Simulation summary

r2SCAN with HSE06 band edges run on ScRe2 on GaP(001) (remark: this method failed its lab check) finished: electron barrier = 1.08 eV, hole barrier = 1.16 eV
r2SCAN+rVV10 run on Cs (100) grown on BaZrO3 (100) finished: shortest distance across = 3.23 Å, interface dipole = 0.21 eV
r2SCAN with HSE06 band edges run on BeIr deposited on a-ZrO2 (remark: a learned potential made the glass; doubtful) finished: hole barrier = 3.639 eV
r2SCAN+rVV10 run on CaF2 (111) grown on phosphorene (remark: this method missed its lab check) finished: static permittivity of the film's bulk crystal along the normal = 7.05, electronic permittivity of the film's bulk crystal along the normal = 2.20
HSE06 + spin-orbit coupling run on interface of Al0.25Ga0.75As0.5P0.5 with Ge on a (110) Ge substrate (remark: this method failed a lab check: barrier for electrons) finished: electron barrier from the first layer into the second = -0.287 eV
r2SCAN+rVV10 with HSE06 band edges run on ScAl3 (100) contact to rhombohedral GeTe (11-20) (remark: this method failed a lab check: a barrier's change between two metals on one substrate) finished: electron barrier = 0.48 eV
r2SCAN+rVV10 run on Fm-3m Be2C(111) on F-43m InP(111)B finished: work of separation = 0.84 J/m², shortest distance across = 1.92 Å, interface dipole = -1.72 eV
r2SCAN run on Sc3CoC4 deposited on GaN (000-1) finished: interface energy = -0.11 J/m²
r2SCAN+rVV10 with HSE06 band edges run on P63/mmc BN(0001) on P42/mnm GeO2(110) finished: valence offset (film less substrate) = 2.72 eV, conduction offset (film less substrate) = 4.49 eV
r2SCAN+rVV10 run on Pt(001) on InTaO4(−111) (wolframite structure) finished: spacing = 1.56 Å
r2SCAN+rVV10 with HSE06 band edges run on P63/mmc Ti2AlC(0001) on I41/a SrMoO4(101) (remark: this method failed a lab check: a barrier's change between two metals on one substrate) finished: electron barrier = 0.36 eV, hole barrier = 4.83 eV
r2SCAN run on crystalline Cu3Ni on amorphous Al2O3 with 7 O/nm² between them (remark: a learned potential made the glass; this method failed its lab check) finished: effective work function = 6.461 eV
r2SCAN+rVV10 run on vertical GeI2/MoTe2 heterostructure of monolayers finished: binding energy = 13.14 meV/Å², spacing = 3.796 Å, interface dipole = -0.056 eV
r2SCAN+rVV10 run on Ru (0001) grown on RhTe (10-10) finished: work of separation = 2.40 J/m², shortest distance across = 2.52 Å, contact potential = 0.34 eV
r2SCAN run on PdPb2 deposited on ZnO (000-1) finished: interface energy = 1.03 J/m²
r2SCAN+rVV10 run on As2Te3 (100) grown on B4C (010) finished: shortest distance across = 2.04 Å
r2SCAN run on PtPb4 deposited on Si (111) finished: interface energy = 0.47 J/m²
r2SCAN+rVV10 with HSE06 band edges run on CuAl2 (101) contact to trigonal GeO2 (10-11) (remark: this method failed a lab check: a barrier's change between two metals on one substrate) finished: electron barrier = 0.51 eV, hole barrier = 4.93 eV
r2SCAN+rVV10 run on Fm-3m Cu(110) on P63/mmc Zr2N2S(10-10) finished: shortest distance across = 1.99 Å, interface dipole = 0.10 eV
r2SCAN+rVV10 run on YGe (001) grown on AlGa3N4 (010) [wurtzite (11-20)] finished: shortest distance across = 1.99 Å, interface dipole = -1.17 eV
r2SCAN+rVV10 run on P-6m2 NbN(10-10) on P21/c As2Se3(010) (remark: this method failed a lab check: work of separation) finished: work of separation = 0.44 J/m²
r2SCAN run on Ni2Si on Si(110), with segregated Ir finished: interface energy = 0.66 J/m²
r2SCAN+rVV10 run on InSe (0001) (P63/mmc) grown on In4Sn3O12 (001) finished: work of separation = 0.32 J/m², shortest distance across = 2.84 Å, interface dipole = -0.39 eV
r2SCAN run on IrO2 deposited on c-BN (001) finished: interface energy = -1.37 J/m²